Simulation summary

With r2SCAN+rVV10 on rescaled rev-vdW-DF2 geometries, we obtain for In in place of one Cu atom 4.1 Å below the Cu(111) surface (remark: the same calculation in rev-vdW-DF2 missed its lab check on pure metals) a formation energy of substitutional In at the Cu site relative to InH3(g) − 3/2 H2(g) and Cu(s) of -1.61 eV.

Calculations on Mg in place of one Ir atom 4.4 Å below the Al/Ir-terminated IrAl(110) surface with BEEF-vdW on rescaled rev-vdW-DF2 geometries (remark: the same calculation in rev-vdW-DF2 missed its lab check on pure metals) yield an E_sub (Mg replacing Ir, solid Mg and Ir as references) of 1.94 eV.

With RPBE on rescaled rev-vdW-DF2 geometries, we obtain for Si in place of one Rh atom in the top plane of the Rh(111) surface (remark: the same calculation in rev-vdW-DF2 missed its lab check on pure metals) an E_sub (Si replacing Rh, solid Si and Rh as references) of -1.72 eV and a segregation energy E_seg with respect to the same type of site at a depth of 4.3 Å (negative if this site is favoured) of -0.57 eV.

With RPBE on rescaled rev-vdW-DF2 geometries, we obtain for one arsenic atom incorporated on the titanium sublattice of Al3Ti at 1.3 Å below the aluminum-terminated (110) face (arsenic relaxes away from the ideal site) (remark: the same calculation in rev-vdW-DF2 missed its lab check on pure metals) a formation energy of substitutional As at the Ti site relative to AsH3(g) − 3/2 H2(g) and Ti(s) of 1.30 eV and a segregation energy E_seg with respect to the same type of site at a depth of 4.0 Å (negative if this site is favoured) of -0.11 eV.

Calculations on H substituting for one Ti atom at a depth of 1.8 Å in Si-terminated C54 TiSi2(111) (axes a < b < c, H sits at the side of the vacancy, whose formation is included) with BEEF-vdW on rescaled rev-vdW-DF2 geometries (remark: the same calculation in rev-vdW-DF2 missed its lab check on pure metals; the clean surface is partly reconstructed; metastable, as the impurity lies lower away from the site) yield a substitution energy (H taken from gaseous ½ H2, Ti returned to solid Ti) of 3.30 eV and a segregation energy E_seg with respect to the same type of site at a depth of 4.7 Å (negative if this site is favoured) of -0.83 eV.

With RPBE on rescaled rev-vdW-DF2 geometries, we obtain for tin incorporated at one lattice site of the aluminum plane that terminates the (001) surface of theta-phase CuAl2 (remark: the same calculation in rev-vdW-DF2 missed its lab check on pure metals) a formation energy of substitutional Sn on the Al site (relative to bulk solid α-Sn and Al) of -0.19 eV and a segregation energy E_seg with respect to the same type of site at a depth of 4.7 Å (negative if this site is favoured) of -0.97 eV.

Calculations on substitutional S at a lattice site 0.7 Å below the stepped Ir(211) surface (sulfur relaxes away from the ideal site) with BEEF-vdW on rescaled rev-vdW-DF2 geometries (remark: the same calculation in rev-vdW-DF2 missed its lab check on pure metals; metastable, as the impurity lies lower away from the site) yield a substitution energy of S for Ir (S referenced to gas-phase H2S minus H2, Ir to solid Ir) of -0.22 eV and a segregation energy E_seg with respect to the same type of site at a depth of 4.6 Å (negative if this site is favoured) of -2.79 eV.

With rev-vdW-DF2, we obtain for a single C-for-Si substitution 5.1 Å under the mixed Si–Ti termination of Ti5Si3(0001) (remark: this method missed its lab check on pure metals) a substitution energy E_subst with CH4 gas minus 2 H2 as the C source and solid Si as the Si sink of 2.83 eV.

With BEEF-vdW on rescaled rev-vdW-DF2 geometries, we obtain for a single W-for-Ni substitution 1.7 Å under the mixed Ni–Si termination of NiSi(111) (b < a < c setting) (remark: the same calculation in rev-vdW-DF2 missed its lab check on pure metals) an energy to replace one nickel atom with tungsten, using solid tungsten and ferromagnetic solid nickel as reservoirs of 1.75 eV and a segregation energy E_seg with respect to the same type of site at a depth of 4.0 Å (negative if this site is favoured) of -0.05 eV.

With RPBE on rescaled rev-vdW-DF2 geometries, we obtain for one Ge dopant at a first-layer Mo lattice site of the Mo(111) slab (remark: the same calculation in rev-vdW-DF2 missed its lab check on pure metals) an E_sub (Ge replacing Mo, solid Ge and Mo as references) of -1.62 eV and a segregation energy E_seg with respect to the same type of site at a depth of 5.2 Å (negative if this site is favoured) of -2.09 eV.

With rev-vdW-DF2, we obtain for substitutional Sb at a site 4.6 Å below the Pt(111) surface (remark: this method missed its lab check on pure metals) a formation energy of substitutional Sb at the Pt site relative to SbH3(g) − 3/2 H2(g) and Pt(s) of -2.08 eV.

Calculations on one fluorine atom incorporated on the silicon sublattice of ScSi at 0.4 Å below the scandium-terminated (010) face (axes c < a < b, F relaxes off the site) with RPBE on rescaled rev-vdW-DF2 geometries (remark: the same calculation in rev-vdW-DF2 missed its lab check on pure metals; run without spin, though it may be magnetic) yield an E_sub (F from HF(g) − ½H2(g), Si to Si(s)) of -0.67 eV and a segregation energy E_seg with respect to the same type of site at a depth of 5.4 Å (negative if this site is favoured) of -1.25 eV.

With rev-vdW-DF2, we obtain for Pt in place of one Al atom 4.2 Å below the Al/Ru-terminated RuAl(110) surface (remark: this method missed its lab check on pure metals) an E_sub (Pt replacing Al, solid Pt and Al as references) of 1.71 eV.

With BEEF-vdW on rescaled rev-vdW-DF2 geometries, we obtain for substitutional Sb at a site 4.6 Å below the Ru(10-10) surface (remark: the same calculation in rev-vdW-DF2 missed its lab check on pure metals) a formation energy of substitutional Sb at the Ru site relative to SbH3(g) − 3/2 H2(g) and Ru(s) of -0.48 eV.

Calculations on substitutional Mg at a site 2.2 Å below the Ti(0001) surface with rev-vdW-DF2 (remark: this method missed its lab check on pure metals; magnetic, but relaxed without spin) yield an E_sub (Mg replacing Ti, solid Mg and Ti as references) of 0.71 eV.

Calculations on N in place of one Si atom 2.7 Å below the Si-terminated hexagonal MoSi2(10-11) surface (N relaxes off the site) with r2SCAN+rVV10 on rescaled rev-vdW-DF2 geometries (remark: the same calculation in rev-vdW-DF2 missed its lab check on pure metals) yield a formation energy of substitutional N at the Si site relative to NH3(g) − 3/2 H2(g) and Si(s) of 2.72 eV and a segregation energy E_seg with respect to the same type of site at a depth of 4.5 Å (negative if this site is favoured) of -1.22 eV.

With RPBE on rescaled rev-vdW-DF2 geometries, we obtain for a single H-for-Sc substitution 0.2 Å under the mixed Al–Sc termination of Al3Sc(111) (H sits at the side of the vacancy, whose formation is included) (remark: the same calculation in rev-vdW-DF2 missed its lab check on pure metals) a substitution energy (H taken from gaseous ½ H2, Sc returned to solid Sc) of 2.26 eV and a segregation energy E_seg with respect to the same type of site at a depth of 4.9 Å (negative if this site is favoured) of -0.62 eV.

Calculations on the Si-terminated CoSi2(111) surface with one Si atom at 6.1 Å depth replaced by Zr with r2SCAN+rVV10 on rescaled rev-vdW-DF2 geometries (remark: the same calculation in rev-vdW-DF2 missed its lab check on pure metals; the thin clean slab is slightly more stable with its upper planes slid) yield an E_sub (Zr replacing Si, solid Zr and Si as references) of 0.75 eV.

Calculations on an Al atom occupying an Pd site in amorphous Pd80Si20 (site-averaged) with DFT (r2SCAN) (remark: not checked against measurements; a learned potential made the glass) yield a substitutional defect formation energy (bulk Al and bulk Pd reservoirs) of -0.89 eV.

Calculations on Ta in place of one Si atom 1.9 Å below the Si-terminated PtSi(011) surface (axes b < a < c) with r2SCAN+rVV10 on rescaled rev-vdW-DF2 geometries (remark: the same calculation in rev-vdW-DF2 missed its lab check on pure metals) yield an E_sub (Ta replacing Si, solid Ta and Si as references) of 1.76 eV and a segregation energy E_seg with respect to the same type of site at a depth of 5.1 Å (negative if this site is favoured) of -0.18 eV.

Calculations on substitutional Cl at a site 1.9 Å below the Pd(100) surface with rev-vdW-DF2 (remark: this method missed its lab check on pure metals; metastable, as the impurity lies over 1 eV lower away from the site) yield an E_sub (Cl from HCl(g) − ½H2(g), Pd to Pd(s)) of 2.05 eV and a segregation energy E_seg with respect to the same type of site at a depth of 3.9 Å (negative if this site is favoured) of 0.08 eV.

With r2SCAN+rVV10 on rescaled rev-vdW-DF2 geometries, we obtain for one Hf dopant at a first-layer W lattice site of the W(100) slab (remark: the same calculation in rev-vdW-DF2 missed its lab check on pure metals) an E_sub (Hf replacing W, solid Hf and W as references) of -1.57 eV and a segregation energy E_seg with respect to the same type of site at a depth of 4.6 Å (negative if this site is favoured) of -1.77 eV.

Calculations on one silver atom incorporated on the tantalum sublattice of Al3Ta at 1.3 Å below the aluminum-terminated (110) face (silver relaxes away from the ideal site) with r2SCAN+rVV10 on rescaled rev-vdW-DF2 geometries (remark: the same calculation in rev-vdW-DF2 missed its lab check on pure metals) yield an E_sub (Ag replacing Ta, solid Ag and Ta as references) of 1.60 eV and a segregation energy E_seg with respect to the same type of site at a depth of 4.0 Å (negative if this site is favoured) of -0.42 eV.

Calculations on an Sb atom occupying an W site in amorphous W2N (site-averaged) with PBEsol on r2SCAN geometries (remark: not checked against measurements; a learned potential made the glass) yield a substitutional defect formation energy (bulk Sb and bulk W reservoirs) of 0.98 eV.

Calculations on N in place of one Si atom 1.9 Å below the Si-terminated NbSi2(10-12) surface (N relaxes off the site) with BEEF-vdW on rescaled rev-vdW-DF2 geometries (remark: the same calculation in rev-vdW-DF2 missed its lab check on pure metals) yield a formation energy of substitutional N at the Si site relative to NH3(g) − 3/2 H2(g) and Si(s) of 2.20 eV and a segregation energy E_seg with respect to the same type of site at a depth of 4.1 Å (negative if this site is favoured) of -1.08 eV.

Calculations on Al in place of one Ni atom 4.4 Å below the Ni-terminated δ-Ni2Si(100) surface (axes b < a < c) with RPBE on rescaled rev-vdW-DF2 geometries (remark: the same calculation in rev-vdW-DF2 missed its lab check on pure metals; the clean slab may be magnetic) yield an energy to replace one nickel atom with aluminum, using solid aluminum and ferromagnetic solid nickel as reservoirs of 0.60 eV.

With rev-vdW-DF2, we obtain for Si-terminated TaSi2(10-12) with one Si atom in the surface plane replaced by Hf (remark: this method missed its lab check on pure metals) an E_sub (Hf replacing Si, solid Hf and Si as references) of 1.17 eV and a segregation energy E_seg with respect to the same type of site at a depth of 4.2 Å (negative if this site is favoured) of -0.35 eV.

Calculations on Ni in place of one Al atom 4.3 Å below the Al/Rh-terminated RhAl(110) surface with r2SCAN+rVV10 on rescaled rev-vdW-DF2 geometries (remark: the same calculation in rev-vdW-DF2 missed its lab check on pure metals) yield a substitution energy E_sub (Ni from FM bulk Ni, Al to bulk Al) of 2.40 eV.

Calculations on one hafnium atom incorporated in MnP-type RhSi at the silicon lattice site 4.2 Å below the (011) surface terminated by silicon (b < a < c setting) with BEEF-vdW on rescaled rev-vdW-DF2 geometries (remark: the same calculation in rev-vdW-DF2 missed its lab check on pure metals; a whole plane shifted sideways, so it may depend on the slab's size) yield an E_sub (Hf replacing Si, solid Hf and Si as references) of 1.22 eV.

With r2SCAN+rVV10 on rescaled rev-vdW-DF2 geometries, we obtain for one nitrogen atom incorporated on the nickel sublattice of NiSi2 at 3.8 Å below the silicon-terminated (111) face (nitrogen relaxes away from the ideal site) (remark: the same calculation in rev-vdW-DF2 missed its lab check on pure metals; a whole plane shifted sideways, so it may depend on the slab's size) an incorporation energy of N in place of Ni (N supplied by gaseous NH3 minus 3/2 H2, removed atom added to the ferromagnetic Ni crystal) of 3.64 eV.

Calculations on one sulfur atom incorporated on the iridium sublattice of IrSi at 3.5 Å below the silicon-terminated (011) face (b < a < c setting) with rev-vdW-DF2 (remark: this method missed its lab check on pure metals; a whole plane shifted sideways, so it may depend on the slab's size) yield a substitution energy of S for Ir (S referenced to gas-phase H2S minus H2, Ir to solid Ir) of 1.87 eV.

Calculations on one Ni atom filling a single W vacancy 5.1 Å beneath the Si-terminated (112) facet of tetragonal-phase WSi2 with r2SCAN+rVV10 on rescaled rev-vdW-DF2 geometries (remark: the same calculation in rev-vdW-DF2 missed its lab check on pure metals) yield a substitution energy E_sub (Ni from FM bulk Ni, W to bulk W) of 1.58 eV.